{"formula": "clean β-Ga2O3(010) slab", "case": "surface Ga atom (bonded to 4 O; 0.1 Å below the adsorbate-free surface's top heavy atom; one of 2 alike) beside reacted B2H6 (split into B2H5 (on O) and H (on Ga)), adsorbed at an areal density of 0.73/nm²", "xc": "r2SCAN ΔSCF on r2SCAN+rVV10 geometries", "remark": "its lab check passed, but had no case like this; the surface is metastable, as it has a lower form; its calibration, in a metal, may not carry over; other products may be lower", "Ga 2p3/2 core ionization energy (relative to the vacuum level of the surface with no adsorbate, calibrated using one experimental peak) [eV]": 1123.23}
{"formula": "bare (10-10) face of GaN", "case": "surface Ga atom (bonded to 3 N, and to C of the adsorbate; 0.2 Å above the adsorbate-free surface's top heavy atom) beside reacted AlMe2Cl (split into CH3AlCl (on Ga and N) and CH3 (on Ga)), adsorbed at an areal density of 1.01/nm²", "xc": "HSE06 ΔSCF on r2SCAN+rVV10 geometries", "remark": "its lab check passed, but had no case like this; its calibration, in a metal, may not carry over; other products may be lower", "Ga 2p3/2 core ionization energy (relative to the vacuum level of the surface with no adsorbate, calibrated using one experimental peak) [eV]": 1121.54}